* Ba4SrSn5O15 (P4/mmm): r2SCAN formation enthalpy -2.50 eV/atom
* monoclinic NaMnF4 (No. 14): PBE calculated energy gap 1.24 eV
* YInO3 (R32): PBE K0 143 GPa
* tetragonal Ca6As2Cl3Br3 (No. 115): PET-OMAD-S (machine-learned potential) c44 18.29 GPa